{"formula": "surface reaction CH₃I* → CH₃* + I* on the Si-terminated PtSi(011) surface (axes b < a < c)", "xc": "rev-vdW-DF2", "C-I bond length in the transition state (breaking bond) [Å]": 2.58, "transition-state imaginary-mode wavenumber with immobile slab atoms, sign dropped [1/cm]": 312, "net charge on the adsorbate at the saddle point (Bader partitioning) [e]": -0.06, "zero-point energy contribution to the forward activation barrier [eV]": -0.05}
{"formula": "CH₃I_ads → CH₃_ads + I_ads on silicon-terminated CoSi₂(111)", "xc": "rev-vdW-DF2", "C-I bond length in the transition state (breaking bond) [Å]": 2.76, "transition-state imaginary-mode wavenumber with immobile slab atoms, sign dropped [1/cm]": 281, "net charge on the adsorbate at the saddle point (Bader partitioning) [e]": -0.16, "zero-point energy contribution to the forward activation barrier [eV]": -0.07}
{"formula": "surface dissociation step CH₃I* + * → CH₃* + I* on Al/Ir-terminated IrAl(110)", "xc": "rev-vdW-DF2", "C-I bond length in the transition state (breaking bond) [Å]": 2.89, "transition-state imaginary-mode wavenumber with immobile slab atoms, sign dropped [1/cm]": 304, "net charge on the adsorbate at the saddle point (Bader partitioning) [e]": -0.15, "zero-point energy contribution to the forward activation barrier [eV]": -0.08}
{"formula": "CH₃I_ads → CH₃_ads + I_ads on silicon-terminated NbSi₂(101̄2)", "xc": "rev-vdW-DF2", "C-I bond length in the transition state (breaking bond) [Å]": 2.72, "transition-state imaginary-mode wavenumber with immobile slab atoms, sign dropped [1/cm]": 262, "net charge on the adsorbate at the saddle point (Bader partitioning) [e]": -0.32, "zero-point energy contribution to the forward activation barrier [eV]": -0.07}
{"formula": "the reaction CH3I* → CH3* + I* on Rh(111)", "xc": "rev-vdW-DF2", "C-I bond length in the transition state (breaking bond) [Å]": 2.51, "transition-state imaginary-mode wavenumber with immobile slab atoms, sign dropped [1/cm]": 296, "net charge on the adsorbate at the saddle point (Bader partitioning) [e]": 0.12, "zero-point energy contribution to the forward activation barrier [eV]": -0.07}
{"formula": "*CH₃I → *CH₃ + *I on t-MoSi₂(112) (tetragonal phase, Si-terminated)", "xc": "rev-vdW-DF2", "C-I bond length in the transition state (breaking bond) [Å]": 2.54, "transition-state imaginary-mode wavenumber with immobile slab atoms, sign dropped [1/cm]": 338, "net charge on the adsorbate at the saddle point (Bader partitioning) [e]": -0.11, "zero-point energy contribution to the forward activation barrier [eV]": -0.04}